Calculated properties

cubic intermetallic Sc4Ru3Ir in Im-3m by LDA (VWN) (remark: doubtful: it includes the strain energy of another functional's geometry) => mixing energy relative to ScIr and ScRu in the Pm-3m structure -25.80 meV per atom